Q: What does r2SCAN + harmonic transition-state theory give for interstitial Cl diffusion in Mo2C (dimolybdenum carbide) (Pbcn) (∥ [001], fastest axis) (remark: not checked against measurements; the lowest interstitial has a host atom off its site, which may take a high barrier to reach; in the undisturbed crystal it would dissolve less, bind to vacancies more strongly and perhaps move faster; the small cell strains the saddle, raising its energy; one saddle of the network is mostly a move of host atoms, with an assumed prefactor; most of the impurity would be trapped at vacancies, so a measured diffusivity would be lower; reaching this path from the most stable site may cost more)?
A: The log10 of the diffusion coefficient in m²/s at 100 °C is -15.4, the log10 of the diffusion coefficient in m²/s at 400 °C is -11.6, the log10 of the diffusion coefficient in m²/s at 800 °C is -9.9, the apparent activation energy of the diffusion coefficient at 400 °C is 0.63 eV and the log₁₀ of the diffusivity prefactor in m²/s at 400 °C is -6.9.